* Rh2TiGe (Fm-3m): HSE06 theoretical band gap 0.0 eV
* Ta3Co5 (Cmmm), pressurized to 4 GPa: r2SCAN lattice constant a 6.812 Å, lattice constant b 7.751 Å, lattice constant c 3.853 Å, density 13.67 g/cm³, mean distance to the nearest neighbour 2.502 Å, shortest distance from Ta to its first shell of neighbours 2.456 Å
* Au5In4Bi (P3m1): PET-OMAD-S (machine-learned potential) lowest optical phonon at the zone centre (negative if imaginary) 20.60 cm⁻¹
* SnCd3STe3 (P3m1), biaxial ε_∥ = +1.6%, (11-20) plane: r2SCAN volume 35 Å³/atom
* La2BiTe (Cmme), biaxial ε_∥ = +1.5%, (001) plane: r2SCAN longest distance from Te to its first shell of neighbours 3.361 Å, strain normal to the (001) plane -1.150 %
* WNi3 (P63/mmc), +3.6% biaxial strain in (11-20), no Poisson relaxation: PBEsol reflectance at 589 nm 67.63 %, refractive index at 589 nm 4.370, extinction coefficient at 589 nm 5.017, refractive index at 193 nm 1.067, extinction coefficient at 193 nm 1.988
* YBiO4 (I41/amd), at the lattice parameters of YVO4: DD-r²SCANH theoretical smallest direct gap 3.120 eV
* Li3AgSc4Se8 (P-3m1), at the lattice parameters of Li3AgLu4Se8: mBEEF theoretical band gap 1.5 eV
* NbMoN2 (R-3m), pressurized to 3 GPa: r2SCAN lattice constant a 3.128 Å, lattice constant c 14.65 Å, density 8.701 g/cm³, mean distance to the nearest neighbour 2.178 Å, shortest distance from Mo to its first shell of neighbours 2.183 Å, longest distance from Mo to its first shell of neighbours 2.183 Å
* CsPbInCl6 (P312), +1.5% biaxial strain in the (0001) plane: r2SCAN energy relative to the unstrained cell 1.259 meV/atom, mean in-plane stress, positive in tension 0.392 GPa
* Hf2ZrNiSi4 (Pmm2): MS-PBEl density of states within about 0.2 eV of the Fermi level 0.355 states/eV per atom
* Co8Pt (I4/mmm), at the lattice parameters of Co8Ni: r2SCAN density of states within about 0.2 eV of the Fermi level 0.774 states/eV per atom, spin polarisation near the Fermi level -67.00 %, shear modulus (Hill average) 121.4 GPa, Young's modulus (Hill average) 315.9 GPa, elastic constant C11 464.6 GPa, elastic constant C12 107.0 GPa